First-principles data

r²SCAN gives the (101) facet of BaSSe2Si (Pnma, orthorhombic) a surface energy of 0.36 J/m2.
r²SCAN predicts that the (12-1) facet of Al2CaO4 (P21/m, monoclinic) has a surface energy of 1.33 J/m2.
r²SCAN gives the (11-21) facet of AlCu2 (P6122, hexagonal) a surface energy of 1.49 J/m2.
r²SCAN predicts that the (0001) facet of Ag35Ba (P-6m2, hexagonal) has a surface energy of 0.66 J/m2.
r²SCAN gives the (102) facet of Al2MgN4Sn (I-4, tetragonal) a surface energy of 2.16 J/m2.
r2SCAN+rVV10 predicts that the (111) facet of Ag2S4SnZn (Pm, monoclinic) has a surface energy of 0.49 J/m2.
r²SCAN predicts that the (10-14) facet of BiCa2NbO6 (R3, rhombohedral) has a surface energy of 0.92 J/m2.
r²SCAN gives the (201) facet of Ag4GdIr3O32S8 (C2/m, monoclinic) (remark: may be polar) a surface energy of 0.44 J/m2.